First-principles data

We ran hybrid DFT (HSE06) on the Hf_In–Li_Zn pair in InGaZnO₄ (P2/m) (ordered cation sublattice, most stable configuration taken separately for each charge state) (remark: the pair may not be bound; the supercell may bias an open shell's anisotropy; not checked against measurements) and found that its Fermi level above EV at which the stable charge state changes between +2 and +1, for a hydrostatic volume change of -1.5% is 0.038 eV, its Fermi level above EV at which the stable charge state changes between +2 and +1, for a hydrostatic volume change of +1.5% is 0.174 eV, its defect level E(+2/+1) − Ev, (001) biaxial strain of -2% is 0.241 eV, its (+2/+1) charge transition level above the VBM at -1% strain under uniaxial stress along [100] is 0.113 eV and its (+2/+1) charge transition level above the VBM at +1% strain under uniaxial stress along [100] is 0.102 eV.
We ran hybrid DFT (HSE06) on As on N's site next to As on N's site in wurtzite GaN (P63mc) (in its lowest form at each charge) (remark: not checked against measurements) and found that its Fermi level above EV at which the stable charge state changes between +1 and 0, for a hydrostatic volume change of -1.5% is 1.372 eV, its Fermi level above EV at which the stable charge state changes between +1 and 0, for a hydrostatic volume change of +1.5% is 1.323 eV, its defect level E(+1/0) − Ev, (001) biaxial strain of -2% is 1.471 eV, its defect level E(+1/0) − Ev, (001) biaxial strain of +2% is 1.108 eV, its ε(+1/0) − E_VBM for the lowest-energy orientation under [100] uniaxial stress at -1% strain is 1.412 eV and its ε(+1/0) − E_VBM for the lowest-energy orientation under [100] uniaxial stress at +1% strain is 1.332 eV.
We ran hybrid DFT (HSE06) on the Al_Si–In_Si pair in Si (energetically preferred configuration in each charge state) (remark: the pair may not be bound; a charge isn't stable at this strain) and found that its Fermi level above EV at which the stable charge state changes between -1 and -2, for a hydrostatic volume change of -1.5% is 1.137 eV, its Ev-referenced -1/-2 charge-state transition energy at -2% biaxial strain in the (001) plane, most favourable orientation is 1.059 eV, its Ev-referenced -1/-2 charge-state transition energy at +2% biaxial strain in the (001) plane, most favourable orientation is 0.988 eV, its ε(-1/-2) − E_VBM for the lowest-energy orientation under [110] uniaxial stress at -1% strain is 1.097 eV and its ε(-1/-2) − E_VBM for the lowest-energy orientation under [110] uniaxial stress at +1% strain is 1.127 eV.
We ran hybrid DFT (HSE06) on the F_O–Si_La pair in A-type La₂O₃ (energetically preferred configuration in each charge state) (remark: its two charges lie on unlike sites or axes; not checked against measurements) and found that its Fermi level above EV at which the stable charge state changes between +2 and 0, for a hydrostatic volume change of -1.5% is 4.617 eV, its Fermi level above EV at which the stable charge state changes between +2 and 0, for a hydrostatic volume change of +1.5% is 4.578 eV, its defect level E(+2/0) − Ev, (001) biaxial strain of -2% is 4.788 eV, its defect level E(+2/0) − Ev, (001) biaxial strain of +2% is 4.321 eV, its ε(+2/0) − E_VBM for the lowest-energy orientation under [100] uniaxial stress at -1% strain is 4.587 eV and its ε(+2/0) − E_VBM for the lowest-energy orientation under [100] uniaxial stress at +1% strain is 4.574 eV.
We ran hybrid DFT (HSE06) on the B_C–Va_C pair in 4H-SiC (energetically preferred configuration in each charge state) (remark: not checked against measurements) and found that its Fermi level above EV at which the stable charge state changes between +1 and 0, for a hydrostatic volume change of -1.5% is 1.957 eV, its Fermi level above EV at which the stable charge state changes between +1 and 0, for a hydrostatic volume change of +1.5% is 1.997 eV, its defect level E(+1/0) − Ev, (001) biaxial strain of -2% is 1.745 eV, its defect level E(+1/0) − Ev, (001) biaxial strain of +2% is 1.906 eV, its ε(+1/0) − E_VBM for the lowest-energy orientation under [100] uniaxial stress at -1% strain is 1.841 eV and its ε(+1/0) − E_VBM for the lowest-energy orientation under [100] uniaxial stress at +1% strain is 1.928 eV.
When the N_O–Si_Hf pair in HfZrO₄ (Pc) (alloy with ordered site occupancies, energetically preferred defect structure taken separately for each charge) is calculated with hybrid DFT (HSE06) (remark: the supercell may bias an open shell's anisotropy; its two charges lie on unlike sites or axes; a charge isn't stable at this strain; not checked against measurements), the Fermi level above EV at which the stable charge state changes between +2 and -1, for a hydrostatic volume change of -1.5% is 2.249 eV and the (+2/-1) charge transition level above the VBM at -1% strain under uniaxial stress along [100] is 2.186 eV.
We ran hybrid DFT (HSE06) on F on O's site next to F on O's site in MgO (Fm-3m) (in its lowest form at each charge) (remark: the pair may not be bound; not checked against measurements) and found that its Fermi level above EV at which the stable charge state changes between +2 and 0, for a hydrostatic volume change of -1.5% is 6.084 eV, its Fermi level above EV at which the stable charge state changes between +2 and 0, for a hydrostatic volume change of +1.5% is 5.920 eV, its Ev-referenced +2/0 charge-state transition energy at -2% biaxial strain in the (001) plane, most favourable orientation is 6.046 eV, its Ev-referenced +2/0 charge-state transition energy at +2% biaxial strain in the (001) plane, most favourable orientation is 5.785 eV, its ε(+2/0) − E_VBM for the lowest-energy orientation under [110] uniaxial stress at -1% strain is 5.997 eV and its ε(+2/0) − E_VBM for the lowest-energy orientation under [110] uniaxial stress at +1% strain is 5.894 eV.
We ran hybrid DFT (HSE06) on a N_O center in ZnO (energetically preferred configuration in each charge state) (remark: not checked against measurements) and found that its Fermi level above EV at which the stable charge state changes between 0 and -1, for a hydrostatic volume change of -1.5% is 1.418 eV, its Fermi level above EV at which the stable charge state changes between 0 and -1, for a hydrostatic volume change of +1.5% is 1.433 eV, its defect level E(0/-1) − Ev, (001) biaxial strain of -2% is 1.427 eV, its defect level E(0/-1) − Ev, (001) biaxial strain of +2% is 1.535 eV, its ε(0/-1) − E_VBM for the lowest-energy orientation under [100] uniaxial stress at -1% strain is 1.411 eV and its ε(0/-1) − E_VBM for the lowest-energy orientation under [100] uniaxial stress at +1% strain is 1.427 eV.
When C on O's site next to interstitial H in HfO2 (Pca21) (in its lowest form at each charge) is calculated with hybrid DFT (HSE06) (remark: not checked against measurements), the Fermi level above EV at which the stable charge state changes between -1 and -3, for a hydrostatic volume change of -1.5% is 5.002 eV, the Fermi level above EV at which the stable charge state changes between -1 and -3, for a hydrostatic volume change of +1.5% is 4.904 eV, the defect level E(-1/-3) − Ev, (001) biaxial strain of -2% is 4.943 eV, the defect level E(-1/-3) − Ev, (001) biaxial strain of +2% is 4.891 eV, the (-1/-3) charge transition level above the VBM at -1% strain under uniaxial stress along [100] is 4.929 eV and the (-1/-3) charge transition level above the VBM at +1% strain under uniaxial stress along [100] is 4.972 eV.
When a Wᵢ center in α-Al₂O₃ (energetically preferred configuration in each charge state) is calculated with hybrid DFT (HSE06) (remark: the supercell may bias an open shell's anisotropy; not checked against measurements), the Fermi level above EV at which the stable charge state changes between +2 and +1, for a hydrostatic volume change of -1.5% is 5.411 eV, the Fermi level above EV at which the stable charge state changes between +2 and +1, for a hydrostatic volume change of +1.5% is 5.471 eV, the defect level E(+2/+1) − Ev, (001) biaxial strain of -2% is 5.346 eV, the defect level E(+2/+1) − Ev, (001) biaxial strain of +2% is 5.276 eV, the ε(+2/+1) − E_VBM for the lowest-energy orientation under [100] uniaxial stress at -1% strain is 5.415 eV and the ε(+2/+1) − E_VBM for the lowest-energy orientation under [100] uniaxial stress at +1% strain is 5.394 eV.
We ran hybrid DFT (HSE06) on a Bi_Ga center in monoclinic Ga₂O₃ (energetically preferred configuration in each charge state) (remark: the supercell may bias an open shell's anisotropy; not checked against measurements) and found that its Fermi level above EV at which the stable charge state changes between +2 and +1, for a hydrostatic volume change of -1.5% is 2.067 eV, its Fermi level above EV at which the stable charge state changes between +2 and +1, for a hydrostatic volume change of +1.5% is 1.965 eV, its defect level E(+2/+1) − Ev, (001) biaxial strain of -2% is 2.150 eV, its defect level E(+2/+1) − Ev, (001) biaxial strain of +2% is 1.787 eV, its (+2/+1) charge transition level above the VBM at -1% strain under uniaxial stress along [100] is 2.040 eV and its (+2/+1) charge transition level above the VBM at +1% strain under uniaxial stress along [100] is 1.989 eV.
We ran hybrid DFT (HSE06) on Cl on O's site next to interstitial H in monoclinic ZrO2 (P21/c) (in its lowest form at each charge) (remark: not checked against measurements) and found that its Fermi level above EV at which the stable charge state changes between +2 and 0, for a hydrostatic volume change of -1.5% is 3.853 eV, its Fermi level above EV at which the stable charge state changes between +2 and 0, for a hydrostatic volume change of +1.5% is 3.859 eV, its defect level E(+2/0) − Ev, (001) biaxial strain of -2% is 3.857 eV, its defect level E(+2/0) − Ev, (001) biaxial strain of +2% is 3.863 eV, its (+2/0) charge transition level above the VBM at -1% strain under uniaxial stress along [100] is 3.873 eV and its (+2/0) charge transition level above the VBM at +1% strain under uniaxial stress along [100] is 3.812 eV.